Relaxed structures from a DFT study of interstitial Ag in Ge4Se3S (P-1)

They can include metastable forms and reference structures, such as a clean host or a free molecule. Learned potentials proposed many of the starting structures, and made any amorphous part.

A periodic cell (AgGe72S18Se54, charge +1), relaxed in r2SCAN+rVV10:
145
Lattice="7.2487 8.5952 -10.8559 7.1351 8.7137 10.8612 10.3895 -8.62 10.8881" pbc="T T T"
S 5.486 6.402 -7.024
Se 7.847 9.298 -6.948
Ge 7.872 6.757 -6.668
Ge 10.4 9.643 -6.67
Ge 7.537 4.646 -4.083
Ge 13.345 4.642 -4.113
Ge 10.004 7.598 -4.073
Ge 12.337 10.406 -4.074
Se 4.277 5.045 -3.9
Se 10.061 5.048 -3.796
S 12.397 7.983 -3.758
Se 4.679 2.186 -1.608
Se 10.573 2.18 -1.583
Se 7.075 5.091 -1.591
Se 12.997 5.08 -1.593
Se 9.466 7.955 -1.586
Se 11.9 10.855 -1.588
Ge 2.145 1.895 -1.473
Ge 8.043 1.857 -1.382
Ge 13.941 1.859 -1.408
Ge 4.552 4.723 -1.368
Ge 6.934 7.631 -1.403
Ge 12.84 7.619 -1.396
Ge 11.75 13.401 -1.387
Ge 10.486 4.715 -1.295
Ge 9.386 10.49 -1.307
Ge 17.84 0.953 1.437
Ge 6.056 1.057 1.372
Ge 11.94 1.069 1.375
Ge 10.817 6.856 1.381
Ge 15.606 12.628 1.379
Ge 8.492 3.94 1.458
Ge 14.389 3.941 1.494
Ge 13.246 9.718 1.487
Se 3.544 0.686 1.671
Se 9.423 0.71 1.662
Se 15.312 0.684 1.687
Se 5.965 3.596 1.676
Se 11.871 3.608 1.672
Se 8.319 6.479 1.676
Ge 16.472 7.037 1.651
Se 10.723 9.382 1.671
Se 13.104 12.258 1.658
Se 15.523 15.151 1.686
Se 14.092 6.502 1.751
Se 16.558 9.473 1.774
Se 17.842 3.468 1.868
S 4.111 -2.219 3.826
S 9.962 -2.185 3.825
S 8.936 3.571 3.826
S 7.824 9.34 3.834
Se 6.45 0.723 3.874
Se 12.332 0.741 3.882
S 14.798 3.567 3.866
Se 5.402 6.48 3.906
Se 11.183 6.511 3.905
S 13.64 9.389 3.883
Se 10.187 12.243 3.871
Se 16.005 12.32 3.905
S 3.151 3.484 3.963
Se 17.062 6.534 4.034
Ge 8.981 1.146 4.147
Ge 6.496 -1.835 4.156
Ge 12.335 -1.797 4.19
Ge 14.861 1.131 4.175
Ge 5.538 3.916 4.196
Ge 11.312 3.955 4.171
Ge 7.909 6.917 4.184
Ge 10.212 9.682 4.168
Ge 12.716 12.693 4.159
Ge 18.544 12.67 4.171
Ge 17.143 3.964 4.319
Ge 19.609 6.933 4.327
Ge 13.67 6.969 4.271
Ge 16.009 9.797 4.285
Ge 12.236 -4.136 6.337
Ge 14.547 -1.013 6.749
Ge 8.564 -0.933 6.732
Ge 10.939 1.892 6.75
Ge 16.848 1.809 6.809
Ge 7.569 4.777 6.784
Ge 13.434 4.775 6.794
Ge 19.321 4.756 6.821
Ge 9.873 7.583 6.788
Ge 15.745 7.586 6.82
Ge 21.628 7.566 6.816
Ge 18.224 10.544 6.792
Ge 12.354 10.551 6.773
Se 8.616 -3.513 6.881
S 10.967 -0.537 6.934
Se 7.616 2.218 7.049
Se 13.484 2.225 7.045
S 16.92 -0.616 7.111
Se 19.37 2.206 7.083
S 21.703 5.146 7.135
S 9.948 5.156 7.117
S 15.816 5.156 7.134
Se 12.4 7.998 7.06
Se 18.274 7.994 7.088
S 14.74 10.931 7.105
S 20.607 10.927 7.092
Se 11.59 -3.5 8.862
Se 9.224 -6.413 9.215
Se 13.972 -0.682 9.229
Ge 9.073 -3.88 9.326
Ge 11.437 -0.96 9.255
Se 8.121 -0.659 9.258
Se 10.531 2.238 9.269
Se 16.398 2.24 9.294
Se 7.026 5.137 9.27
Se 12.904 5.111 9.28
Se 18.777 5.117 9.301
Se 15.324 8.023 9.31
Se 21.205 8.024 9.3
Se 9.437 8.05 9.275
Ge 8.022 1.877 9.545
Ge 13.887 1.854 9.541
Ge 10.377 4.783 9.483
Ge 16.248 4.784 9.503
Ge 6.93 7.676 9.536
Ge 12.814 7.646 9.568
Ge 18.697 7.655 9.587
Ag 10.845 -2.903 11.283
Ge 14.249 3.99 12.229
Ge 20.103 4.026 12.241
Ge 15.454 -1.794 12.293
Ge 10.802 6.852 12.319
Ge 16.679 6.874 12.314
Ge 11.88 1.057 12.364
Ge 17.781 1.096 12.352
Ge 22.561 6.849 12.355
Ge 13.152 -4.822 12.52
Se 11.741 3.596 12.526
Se 17.616 3.642 12.548
Se 14.15 6.528 12.529
Se 15.256 0.739 12.553
Se 20.029 6.542 12.571
Se 12.983 -2.252 12.722
S 12.327 0.728 14.732
Se 14.639 3.65 14.735
Ge 14.725 1.102 15.04
Ge 17.143 4.107 15.033
Ge 16.883 1.901 17.591
Se 16.907 -0.638 17.916
S 19.292 2.214 17.874

A periodic cell (AgGe72S18Se54, charge -1), relaxed in r2SCAN+rVV10:
145
Lattice="7.2487 8.5952 -10.8559 7.1351 8.7137 10.8612 10.3895 -8.62 10.8881" pbc="T T T"
S 5.66 6.268 -7.212
Se 7.865 9.267 -7.032
Ge 8.029 6.695 -6.799
Ge 7.527 4.644 -4.087
Ge 9.996 7.626 -4.063
Se 4.301 4.803 -3.887
Se 10.071 5.063 -3.844
S 6.97 7.997 -3.793
Se 9.113 10.864 -3.813
S 12.44 7.965 -3.747
Se 4.725 2.095 -1.578
Se 10.571 2.172 -1.625
Se 7.136 5.056 -1.604
Se 12.984 5.063 -1.604
Se 11.967 10.835 -1.587
Ge 2.165 1.771 -1.511
Ge 7.008 7.625 -1.46
Se 9.576 7.934 -1.536
Ge 13.979 1.84 -1.441
Ge 8.033 1.854 -1.446
Ge 4.611 4.65 -1.401
Ge 10.469 4.708 -1.354
Ge 12.811 7.604 -1.381
Ge 11.785 13.371 -1.411
Ge 9.462 10.47 -1.304
Ge 11.886 1.081 1.306
Ge 6.066 1.047 1.361
Ge 17.834 1.031 1.353
Ge 8.492 3.912 1.45
Ge 14.351 3.923 1.42
Ge 10.841 6.825 1.368
Ge 16.725 6.797 1.4
Ge 13.291 9.637 1.441
Ge 15.693 12.533 1.364
Se 3.561 0.667 1.642
Se 9.391 0.683 1.635
Se 15.296 0.672 1.589
Se 5.968 3.581 1.649
Se 11.823 3.603 1.642
Se 13.172 12.178 1.633
Se 15.641 15.079 1.599
Se 17.731 3.552 1.663
Se 14.211 6.448 1.674
Se 8.329 6.451 1.653
Se 16.652 9.326 1.697
Se 10.764 9.356 1.667
S 4.164 -2.23 3.815
S 10.039 -2.22 3.822
Se 12.278 0.731 3.815
S 3.052 3.545 3.807
S 8.923 3.548 3.825
S 14.786 3.557 3.807
S 7.834 9.316 3.806
S 13.722 9.303 3.823
Se 10.184 12.268 3.846
Se 6.467 0.702 3.874
Se 17.143 6.437 3.9
Se 5.375 6.473 3.865
Se 11.241 6.486 3.882
Se 16.071 12.229 3.873
Ge 14.756 1.166 4.023
Ge 12.425 -1.821 4.067
Ge 3.131 1.119 4.129
Ge 8.991 1.124 4.14
Ge 5.437 3.92 4.141
Ge 7.903 6.893 4.149
Ge 12.724 12.582 4.124
Ge 6.546 -1.851 4.154
Ge 11.309 3.937 4.151
Ge 17.199 3.881 4.157
Ge 13.764 6.881 4.179
Ge 19.676 6.867 4.178
Ge 10.217 9.714 4.175
Ge 16.1 9.675 4.184
Ge 18.6 12.658 4.177
Ag 15.408 -0.754 5.547
Ge 6.194 -3.961 6.76
Ge 12.132 -3.661 6.814
Ge 8.533 -0.953 6.824
Ge 17.005 1.71 6.795
Ge 5.139 1.772 6.771
Ge 7.611 4.743 6.763
Ge 13.425 4.754 6.79
Ge 19.364 4.758 6.783
Ge 15.769 7.543 6.767
Ge 9.868 7.617 6.803
Ge 12.319 10.549 6.784
Ge 18.25 10.538 6.756
Ge 13.427 -1.481 6.853
Ge 10.886 1.93 6.856
Se 8.714 -3.526 7.025
Se 13.459 2.21 7.014
Se 6.55 7.915 7.022
Se 12.408 7.967 7.028
Se 18.299 7.981 7.029
S 8.984 10.625 7.032
Se 7.669 2.186 7.062
S 9.967 5.133 7.115
S 15.827 5.12 7.086
S 21.74 5.125 7.107
S 14.735 10.922 7.058
S 20.639 10.915 7.069
S 10.862 -0.447 7.235
Se 9.256 -6.45 9.203
Se 15.338 8.015 9.246
Se 21.218 8.002 9.241
Se 11.609 -3.486 9.295
Se 8.089 -0.663 9.315
Se 13.876 -0.714 9.25
Se 16.435 2.193 9.258
Se 10.542 2.281 9.344
Se 7.054 5.079 9.253
Se 12.928 5.097 9.277
Se 18.801 5.107 9.258
Se 9.492 7.921 9.311
Ge 16.273 4.742 9.447
Ge 9.115 -3.931 9.509
Ge 13.902 1.839 9.48
Ge 10.392 4.828 9.484
Ge 6.976 7.607 9.527
Ge 12.824 7.641 9.514
Ge 18.703 7.641 9.53
Ge 8.027 1.877 9.58
Ge 11.386 -0.958 9.664
Ge 15.362 -1.807 12.24
Ge 20.176 3.942 12.23
Ge 22.604 6.855 12.177
Ge 13.014 -4.717 12.317
Ge 11.931 1.054 12.342
Ge 17.801 1.064 12.311
Ge 14.311 3.963 12.254
Ge 10.914 6.837 12.289
Ge 16.721 6.845 12.315
Se 12.848 -2.171 12.536
Se 15.273 0.729 12.519
Se 11.795 3.601 12.546
Se 17.666 3.606 12.528
Se 14.21 6.503 12.524
Se 20.1 6.502 12.455
S 12.372 0.697 14.707
Se 14.715 3.631 14.755
Ge 14.771 1.077 15.021
Ge 17.254 4.054 15.052
Ge 14.433 -1.059 17.617
Ge 17.052 1.852 17.582

A periodic cell (AgGe32S8Se24, charge +1), relaxed in r2SCAN+rVV10:
65
Lattice="-11.7588 0.0165 -0.0215 3.5389 -2.9523 -10.8487 -3.7098 -11.5476 0.0072" pbc="T T T"
Ag -6.717 -2.966 -10.287
Ge -0.568 -12.974 -10.086
Ge -5.838 -13.49 -9.497
Ge -6.948 -7.735 -9.498
Ge -1.055 -7.673 -9.539
Ge -9.397 -10.614 -9.369
Ge -3.51 -10.555 -9.377
Ge 1.407 -4.745 -9.399
Se -2.697 -13.747 -9.155
Se -6.005 -10.955 -9.186
Se -9.452 -8.068 -9.194
Se -3.576 -8.035 -9.203
Se -1.108 -5.139 -9.185
Ge -4.411 -4.902 -9.231
Se -0.22 -10.738 -9.129
Se -6.939 -5.244 -8.961
Se -8.278 -13.912 -8.915
S -8.932 -10.909 -6.987
Se -6.511 -8.058 -7.001
Se -0.648 -7.949 -6.996
S -9.961 -5.107 -7.032
Se -1.745 -2.262 -6.977
Se -7.647 -2.201 -6.967
S -3.076 -10.872 -6.921
S -3.972 -5.252 -6.9
Ge -6.539 -10.576 -6.702
Ge -3.982 -7.65 -6.705
Ge -9.881 -7.52 -6.686
Ge -1.583 -4.81 -6.662
Ge -0.664 -10.458 -6.568
Ge -3.001 -13.32 -6.549
Ge -7.608 -4.689 -6.472
Ge -5.21 -1.761 -6.424
Ge -4.198 -9.89 -4.62
Ge -8.772 -1.36 -4.603
Ge -2.034 -6.916 -4.164
Ge -10.22 -9.732 -4.108
Ge -7.929 -6.929 -4.071
Ge -11.286 -3.999 -4.147
Ge -5.429 -4.007 -4.085
Ge -3.169 -1.165 -4.126
Se -4.32 -12.365 -3.988
S -1.92 -9.354 -3.987
Se -10.111 -12.277 -3.827
Se -5.407 -6.55 -3.779
Se -11.275 -6.528 -3.83
S -8.881 -3.686 -3.846
S -3.062 -3.575 -3.763
S -7.845 -9.342 -3.742
Se -9.443 -0.688 -1.916
Se -11.809 -3.588 -1.655
Ge -13.328 -9.722 -1.631
Se -10.812 -9.372 -1.623
Se -4.923 -9.344 -1.609
Se -2.468 -6.486 -1.637
Se -8.374 -6.449 -1.577
Se -5.968 -3.59 -1.609
Se -3.548 -0.685 -1.597
Ge -0.161 -1.078 -1.515
Ge -7.454 -9.704 -1.367
Ge -8.497 -3.888 -1.435
Ge -2.573 -3.948 -1.4
Ge -10.88 -6.834 -1.313
Ge -4.97 -6.8 -1.29
Ge -6.054 -1.07 -1.294

A periodic cell (AgGe32S8Se24, charge +1), relaxed in r2SCAN+rVV10:
65
Lattice="-11.7588 0.0165 -0.0215 3.5389 -2.9523 -10.8487 -3.7098 -11.5476 0.0072" pbc="T T T"
Ag -8.009 -11.739 -10.456
Ge -1.108 -7.663 -9.581
Ge -11.705 -13.393 -9.536
Ge -6.986 -7.711 -9.515
Ge -3.387 -10.604 -9.401
Ge -4.472 -4.933 -9.409
Ge 1.387 -4.782 -9.443
Ge -5.724 -13.564 -9.35
Se -2.438 -13.794 -9.207
Ge -9.56 -10.36 -9.172
Se -3.602 -8.074 -9.246
Se -7.012 -5.186 -9.214
Se -1.141 -5.129 -9.243
Se -0.179 -10.877 -9.096
Se -9.527 -7.933 -9.141
Se -8.243 -13.966 -9.027
Se -5.856 -11 -9.033
S -9.972 -5.059 -7.064
S -3.03 -10.924 -7.009
Se -6.533 -7.99 -7.012
Se -0.729 -7.939 -7.037
S -4.028 -5.229 -7.047
Se -7.587 -2.215 -7.033
S -8.897 -10.897 -6.901
Se -1.635 -2.302 -6.903
Ge -2.848 -13.358 -6.668
Ge -3.99 -7.624 -6.727
Ge -1.628 -4.859 -6.73
Ge -7.569 -4.752 -6.721
Ge -0.706 -10.447 -6.567
Ge -10.004 -7.435 -6.602
Ge -6.471 -10.481 -6.544
Ge -5.119 -1.819 -6.544
Ge -10.061 -9.884 -4.574
Ge -7.899 -6.932 -4.176
Ge -2.123 -6.865 -4.166
Ge -8.975 -1.157 -4.171
Ge -4.453 -9.726 -4.144
Ge -5.41 -3.962 -4.137
Ge 0.423 -3.88 -4.14
Ge -3.092 -1.168 -4.106
S -2.065 -9.311 -3.956
Se -11.335 -6.409 -4.007
Se -10.151 -12.347 -3.89
S -7.766 -9.362 -3.882
Se -4.303 -12.258 -3.803
Se -5.394 -6.502 -3.846
S -8.932 -3.561 -3.83
S -3.032 -3.582 -3.776
Se -10.806 -9.318 -2.046
Se -8.373 -6.466 -1.683
Se -11.836 -3.568 -1.651
Se -5.972 -3.568 -1.659
Se -9.389 -0.652 -1.679
Ge -13.315 -9.668 -1.648
Se -4.902 -9.341 -1.632
Ge -10.881 -6.796 -1.552
Se -2.467 -6.474 -1.627
Se -3.531 -0.684 -1.62
Ge -7.434 -9.695 -1.467
Ge -8.498 -3.919 -1.464
Ge -2.598 -3.933 -1.407
Ge -6.034 -1.031 -1.352
Ge -4.978 -6.816 -1.341
Ge -0.127 -1.055 -1.312

A periodic cell (AgGe32S8Se24, charge +3), relaxed in HSE06:
65
Lattice="-11.7588 0.0165 -0.0215 3.5389 -2.9523 -10.8487 -3.7098 -11.5476 0.0072" pbc="T T T"
Ag 0.13 -8.716 -10.497
Ge -5.872 -13.413 -9.57
Ge -6.957 -7.633 -9.583
Ge -11.754 -13.52 -9.525
Ge -4.584 -4.756 -9.475
Ge -3.37 -10.557 -9.409
Ge 1.349 -4.864 -9.351
Se -8.384 -13.768 -9.269
Se -5.884 -10.886 -9.252
Ge -9.205 -10.681 -9.311
Se -2.492 -13.887 -9.161
Se -7.107 -5.116 -9.241
Se -9.399 -8.116 -9.078
Se -3.68 -8.01 -9.131
Ge -1.37 -7.435 -9.061
Se -1.231 -5.051 -9.088
Se 0.025 -11.017 -9
Se -6.598 -8.004 -7.05
S -4.193 -5.062 -7.056
S -8.766 -10.988 -6.989
S -2.978 -10.962 -7.043
S -9.951 -5.17 -7.014
Se -7.592 -2.244 -7.041
Se -1.791 -2.146 -7.031
Se -0.626 -8.022 -6.795
Ge -5.058 -1.859 -6.767
Ge -6.403 -10.552 -6.739
Ge -7.56 -4.771 -6.746
Ge 0.746 -1.822 -6.663
Ge -9.805 -7.534 -6.582
Ge -4.184 -7.447 -6.572
Ge -1.857 -4.628 -6.57
Ge -12.405 -10.614 -6.546
Ge -1.833 -7.109 -4.485
Ge -6.837 -12.614 -4.179
Ge -4.301 -9.766 -4.159
Ge -11.308 -3.965 -4.151
Ge -5.517 -3.866 -4.192
Ge -10.226 -9.704 -4.066
Ge -7.988 -6.894 -4.09
Ge -9.008 -1.128 -4.09
Se -5.444 -6.451 -3.994
S -3.112 -3.485 -3.893
Se -4.305 -12.288 -3.83
Se -10.202 -12.24 -3.834
S -1.912 -9.447 -3.814
S -7.854 -9.292 -3.78
Se -11.19 -6.501 -3.815
S -8.955 -3.539 -3.801
Se -2.441 -6.461 -1.912
Se -4.855 -9.343 -1.663
Se -11.894 -3.567 -1.657
Se -5.984 -3.556 -1.709
Se -3.556 -0.663 -1.686
Se -10.736 -9.367 -1.594
Ge -4.958 -6.862 -1.604
Se -8.306 -6.428 -1.602
Ge -2.607 -3.93 -1.616
Se -9.457 -0.677 -1.607
Ge -13.271 -9.681 -1.425
Ge -7.392 -9.679 -1.425
Ge -8.486 -3.884 -1.44
Ge -6.054 -1.035 -1.362
Ge -10.81 -6.847 -1.279
Ge -0.204 -1.048 -1.336

A periodic cell (AgGe32S8Se24, charge +2, net moment 1 μB), relaxed in HSE06:
65
Lattice="-11.7588 0.0165 -0.0215 3.5389 -2.9523 -10.8487 -3.7098 -11.5476 0.0072" pbc="T T T"
Ag 0.205 -8.775 -10.456
Ge -5.872 -13.406 -9.553
Ge -6.928 -7.643 -9.558
Ge -11.738 -13.541 -9.511
Ge -4.569 -4.76 -9.46
Ge -3.384 -10.539 -9.407
Ge 1.334 -4.856 -9.358
Ge -9.183 -10.687 -9.294
Se -2.484 -13.877 -9.17
Se -8.378 -13.774 -9.242
Se -5.897 -10.879 -9.229
Se -7.087 -5.124 -9.234
Se -9.361 -8.125 -9.055
Se -3.694 -7.996 -9.107
Ge -1.364 -7.426 -9.149
Se -1.241 -5.027 -9.07
Se 0.044 -11.045 -9.007
S -8.766 -10.991 -6.971
S -2.972 -10.954 -7.042
Se -6.598 -7.99 -7.03
S -9.948 -5.162 -7.023
S -4.192 -5.062 -7.045
Se -7.589 -2.257 -7.026
Se -1.778 -2.135 -7.021
Se -0.637 -8.015 -6.839
Ge -2.95 -13.359 -6.668
Ge -6.403 -10.54 -6.715
Ge -7.553 -4.78 -6.735
Ge -5.054 -1.859 -6.736
Ge -12.394 -10.587 -6.569
Ge -9.836 -7.526 -6.569
Ge -4.173 -7.445 -6.563
Ge -1.853 -4.622 -6.566
Ge -1.852 -7.1 -4.503
Ge -6.845 -12.614 -4.171
Ge -4.312 -9.77 -4.157
Ge -11.299 -3.963 -4.153
Ge -5.527 -3.872 -4.17
Ge -10.232 -9.717 -4.079
Ge -7.995 -6.898 -4.105
Ge -9.002 -1.137 -4.109
Se -5.467 -6.452 -3.996
S -3.123 -3.479 -3.922
Se -10.196 -12.256 -3.828
Se -4.311 -12.293 -3.836
S -1.92 -9.442 -3.836
S -7.863 -9.298 -3.778
Se -11.195 -6.503 -3.846
S -8.941 -3.544 -3.796
Se -2.476 -6.441 -1.961
Se -4.856 -9.349 -1.677
Se -11.881 -3.576 -1.675
Se -5.977 -3.57 -1.672
Se -3.557 -0.669 -1.671
Se -10.751 -9.36 -1.608
Ge -4.984 -6.847 -1.583
Se -8.335 -6.431 -1.61
Ge -2.623 -3.913 -1.621
Se -9.453 -0.667 -1.627
Ge -13.284 -9.672 -1.452
Ge -7.386 -9.685 -1.425
Ge -8.491 -3.892 -1.433
Ge -6.054 -1.043 -1.352
Ge -10.841 -6.836 -1.314
Ge -0.194 -1.06 -1.343

A periodic cell (AgGe32S8Se24, charge +1), relaxed in HSE06:
65
Lattice="-11.7588 0.0165 -0.0215 3.5389 -2.9523 -10.8487 -3.7098 -11.5476 0.0072" pbc="T T T"
Ag 0.328 -8.845 -10.414
Ge -11.706 -13.556 -9.505
Ge -5.859 -13.413 -9.549
Ge -6.902 -7.661 -9.54
Ge -4.551 -4.774 -9.456
Ge -3.388 -10.542 -9.418
Ge 1.335 -4.846 -9.373
Ge -9.151 -10.695 -9.267
Ge -1.362 -7.414 -9.324
Se -2.463 -13.862 -9.196
Se -8.359 -13.789 -9.231
Se -5.902 -10.885 -9.225
Se -7.067 -5.14 -9.238
Se -3.702 -7.993 -9.135
Se -1.244 -5.004 -9.104
Se 0.071 -11.07 -9.001
Se -9.317 -8.138 -9.006
S -2.974 -10.945 -7.051
S -4.174 -5.079 -7.055
Se -6.573 -7.991 -7.02
S -9.954 -5.134 -7.035
Se -7.575 -2.273 -7.019
Se -1.754 -2.141 -7.027
S -8.744 -11.01 -6.947
Se -0.672 -7.993 -6.923
Ge -2.926 -13.35 -6.697
Ge -6.378 -10.544 -6.706
Ge -7.55 -4.793 -6.733
Ge -5.035 -1.877 -6.718
Ge -12.393 -10.537 -6.583
Ge -4.133 -7.465 -6.601
Ge -1.827 -4.64 -6.607
Ge -9.906 -7.498 -6.532
Ge -1.874 -7.09 -4.53
Ge -6.844 -12.621 -4.169
Ge -4.321 -9.778 -4.161
Ge -11.287 -3.959 -4.161
Ge -5.524 -3.89 -4.154
Ge -10.212 -9.748 -4.109
Ge -7.984 -6.915 -4.135
Ge -8.978 -1.157 -4.137
Se -5.474 -6.464 -4.012
S -3.123 -3.481 -3.966
Se -4.305 -12.303 -3.853
S -1.922 -9.439 -3.878
Se -11.201 -6.506 -3.894
Se -10.171 -12.286 -3.831
S -7.85 -9.318 -3.786
S -8.917 -3.558 -3.802
Se -2.507 -6.423 -2.004
Se -4.844 -9.361 -1.691
Se -11.863 -3.592 -1.698
Se -9.437 -0.663 -1.658
Se -3.545 -0.681 -1.661
Se -10.752 -9.364 -1.643
Ge -5.001 -6.836 -1.573
Se -8.358 -6.445 -1.632
Ge -2.637 -3.898 -1.646
Se -5.961 -3.595 -1.63
Ge -13.282 -9.667 -1.499
Ge -7.366 -9.697 -1.433
Ge -10.86 -6.838 -1.365
Ge -8.491 -3.911 -1.435
Ge -0.174 -1.075 -1.361
Ge -6.041 -1.058 -1.346

A periodic cell (AgGe32S8Se24, net moment 1 μB), relaxed in HSE06:
65
Lattice="-11.7588 0.0165 -0.0215 3.5389 -2.9523 -10.8487 -3.7098 -11.5476 0.0072" pbc="T T T"
Ge -4.66 -4.683 -9.835
Ge -5.962 -13.456 -9.556
Ge -1.092 -7.72 -9.556
Ge -7.003 -7.618 -9.613
Ge -11.817 -13.482 -9.483
Ge -9.345 -10.606 -9.482
Ge -3.474 -10.634 -9.497
Ge 1.323 -4.836 -9.516
Se -8.428 -13.802 -9.336
Se -2.575 -13.85 -9.28
Se -5.996 -10.91 -9.274
Se -3.578 -8.112 -9.288
Se -9.488 -8.043 -9.302
Se -1.176 -5.181 -9.298
Se -7.141 -5.098 -9.341
Se -0.097 -10.953 -9.241
S -3.988 -5.261 -7.392
S -10.129 -5.195 -7.16
S -3.001 -10.979 -7.124
Se -6.516 -7.91 -7.103
Se -1.819 -2.247 -7.051
S -8.837 -10.645 -7.037
Se -0.692 -8.058 -7.044
Se -7.846 -2.273 -7.006
Ge -2.992 -13.39 -6.792
Ge -0.633 -10.598 -6.769
Ge -6.441 -10.412 -6.791
Ge -9.953 -7.584 -6.796
Ge -4.009 -7.596 -6.809
Ge -7.789 -4.767 -6.81
Ge -1.686 -4.784 -6.825
Ag -5.283 -3.269 -6.68
Ge -8.57 -12.55 -5.712
Ge -9.065 -1.286 -4.385
Ge -2.028 -6.995 -4.172
Ge -7.896 -6.914 -4.186
Ge -11.326 -4.017 -4.19
Ge -4.32 -9.743 -4.142
Ge -10.258 -9.61 -4.148
Ge -5.395 -3.966 -4.019
Se -11.27 -6.548 -3.874
Se -5.359 -6.496 -3.877
S -8.939 -3.639 -3.878
Ge -2.951 -1.206 -3.898
Se -4.212 -12.309 -3.823
Se -10.226 -12.187 -3.832
S -1.968 -9.378 -3.761
S -7.864 -9.326 -3.818
S -3.008 -3.598 -3.715
Se -9.382 -0.751 -1.759
Se -10.744 -9.383 -1.661
Se -4.902 -9.369 -1.671
Se -8.338 -6.451 -1.679
Se -11.799 -3.641 -1.68
Se -2.446 -6.534 -1.649
Se -5.984 -3.577 -1.57
Ge -8.521 -3.914 -1.464
Se -3.556 -0.643 -1.534
Ge -13.244 -9.785 -1.366
Ge -7.424 -9.617 -1.437
Ge -10.834 -6.852 -1.354
Ge -4.945 -6.855 -1.36
Ge -2.539 -4.029 -1.337
Ge -6.025 -1.067 -1.255
Ge -0.077 -1.14 -1.267

A periodic cell (AgGe32S8Se24, charge -1), relaxed in HSE06:
65
Lattice="-11.7588 0.0165 -0.0215 3.5389 -2.9523 -10.8487 -3.7098 -11.5476 0.0072" pbc="T T T"
Ge -5.814 -13.496 -9.552
Ge -9.306 -10.487 -9.596
Ge -1.091 -7.615 -9.563
Ge -11.73 -13.439 -9.526
Ge -3.353 -10.574 -9.498
Ge -6.971 -7.651 -9.541
Ge -4.514 -4.856 -9.474
Ge 1.369 -4.768 -9.436
Se -5.86 -10.951 -9.323
Se -8.324 -13.877 -9.243
Se -2.469 -13.794 -9.181
Se -0.025 -10.908 -9.22
Se -9.462 -8.008 -9.163
Se -3.567 -8.046 -9.229
Se -7.039 -5.143 -9.195
Se -1.157 -5.101 -9.219
S -8.635 -11.068 -7.27
S -2.985 -10.904 -7.115
Se -6.471 -8.049 -7.061
S -4.044 -5.171 -7.099
S -9.968 -5.08 -7.076
Se -0.714 -7.945 -7.039
Se -7.575 -2.205 -7.039
Se -1.722 -2.204 -7.039
Ge -6.277 -10.609 -6.859
Ge -0.606 -10.474 -6.779
Ge -5.021 -1.898 -6.764
Ge -2.911 -13.306 -6.666
Ge -3.978 -7.574 -6.724
Ge -10.008 -7.469 -6.671
Ge -7.572 -4.741 -6.692
Ge -1.677 -4.748 -6.725
Ag -9.369 -9.685 -5.347
Ge -6.844 -12.65 -4.091
Ge -12.625 -12.407 -4.08
Ge -7.771 -7.019 -4.083
Ge -11.195 -3.985 -4.114
Ge -5.444 -3.926 -4.08
Ge -11.433 -10.155 -4.017
Ge -4.544 -9.627 -4.024
Ge -2.073 -6.792 -4.03
Se -10.088 -12.527 -3.876
Se -11.29 -6.524 -3.856
Se -4.332 -12.193 -3.831
S -7.42 -9.358 -3.771
Se -5.296 -6.49 -3.789
S -8.883 -3.81 -3.787
S -3.063 -3.512 -3.767
S -2.105 -9.126 -3.574
Se -10.856 -9.419 -1.633
Se -8.296 -6.612 -1.605
Se -2.451 -6.335 -1.553
Se -5.94 -3.67 -1.595
Se -11.832 -3.53 -1.648
Se -3.546 -0.698 -1.619
Se -9.469 -0.592 -1.621
Se -4.839 -9.355 -1.513
Ge -8.491 -4.06 -1.498
Ge -7.39 -9.691 -1.433
Ge -10.81 -6.897 -1.392
Ge -2.6 -3.808 -1.408
Ge -6.056 -1.121 -1.41
Ge -0.192 -1.028 -1.36
Ge -4.944 -6.799 -1.297
Ge -13.355 -9.622 -1.225

A periodic cell (AgGe32S8Se24, charge +3), relaxed in DD-RSH-CAM:
65
Lattice="-11.7588 0.0165 -0.0215 3.5389 -2.9523 -10.8487 -3.7098 -11.5476 0.0072" pbc="T T T"
Ag 0.139 -8.727 -10.487
Ge -5.873 -13.413 -9.582
Ge -6.952 -7.639 -9.59
Ge -11.753 -13.528 -9.527
Ge -4.582 -4.758 -9.479
Ge -3.368 -10.553 -9.411
Ge 1.346 -4.868 -9.35
Se -8.389 -13.765 -9.272
Se -5.889 -10.883 -9.256
Ge -9.201 -10.685 -9.307
Se -2.493 -13.886 -9.159
Se -7.109 -5.117 -9.242
Se -9.386 -8.117 -9.066
Se -3.695 -8.004 -9.126
Ge -1.38 -7.424 -9.071
Se -1.239 -5.035 -9.08
Se 0.028 -11.035 -8.99
S -4.197 -5.06 -7.052
S -8.768 -10.991 -6.979
S -2.979 -10.957 -7.037
Se -6.602 -8.004 -7.045
S -9.953 -5.171 -7.008
Se -7.593 -2.251 -7.033
Se -1.793 -2.132 -7.031
Se -0.626 -8.015 -6.798
Ge -5.057 -1.861 -6.759
Ge -6.405 -10.553 -6.732
Ge -7.561 -4.778 -6.736
Ge 0.748 -1.817 -6.652
Ge -9.804 -7.537 -6.567
Ge -4.186 -7.447 -6.556
Ge -1.861 -4.619 -6.554
Ge -12.403 -10.611 -6.532
Ge -1.841 -7.104 -4.498
Ge -6.838 -12.613 -4.192
Ge -4.3 -9.773 -4.17
Ge -11.302 -3.966 -4.16
Ge -5.514 -3.868 -4.202
Ge -10.225 -9.702 -4.072
Ge -7.991 -6.892 -4.099
Ge -9.007 -1.13 -4.098
Se -5.444 -6.459 -4.011
S -3.107 -3.485 -3.913
Se -4.302 -12.299 -3.832
Se -10.198 -12.242 -3.839
S -1.912 -9.448 -3.819
S -7.851 -9.29 -3.788
Se -11.189 -6.503 -3.812
S -8.948 -3.54 -3.808
Se -2.446 -6.458 -1.933
Se -4.852 -9.346 -1.669
Se -11.889 -3.57 -1.659
Se -5.977 -3.559 -1.704
Se -3.552 -0.664 -1.686
Se -10.735 -9.367 -1.592
Ge -4.967 -6.859 -1.609
Se -8.301 -6.428 -1.599
Ge -2.612 -3.923 -1.627
Se -9.452 -0.678 -1.604
Ge -13.277 -9.676 -1.422
Ge -7.391 -9.676 -1.426
Ge -8.486 -3.881 -1.437
Ge -6.051 -1.035 -1.355
Ge -10.81 -6.842 -1.267
Ge -0.202 -1.05 -1.329
